Simulation summary

* C10H20MgO12 in P-1, at a pressure of 1.5 GPa: r²SCAN+D3(BJ) average electron effective mass 1.98 m_e
* monoclinic MgWO4, -1.5% [010] uniaxial strain, lateral dimensions fixed: r2SCAN meta-GGA average electron effective mass 2.53 m_e
* As2Se3 in C2/m, at a pressure of 3 GPa: MS-B86bl average electron effective mass 0.14 m_e; vs measured: As2Se3 (phase not stated) at ambient pressure: electron mass = 0.36 m_e
* AlPSiS in P3m1: LDA (VWN) average electron effective mass 0.56 m_e
* Pb3Zn2S5 in I4/mmm: DFT-LDA (remark: doubtful: the gap is so narrow that the bands may be inverted) average electron effective mass 0.22 m_e
* BeCdSe2 in I-42d: SOGGA average electron effective mass 0.16 m_e
* Y3Ta2N5O2 in I4/mmm: DFT (PBEsol) average electron effective mass 0.11 m_e
* Bi2YInO6 in Pc, ε_biax = +2.4% in the (001) plane: r2SCAN meta-GGA (remark: doubtful) average electron effective mass 0.68 m_e